Calculated properties

formula & symmetry & case & functional & remark & surface energy [J/m2] \\
\hline
HfNiGa intermetallic & P-62m, #189 & (20-21) facet, NSP calculation & r²SCAN & - & 2.14 \\
Be8Sn8BiAs12P3 & C2, #5 & (100) facet & r²SCAN & may be polar & 0.88 \\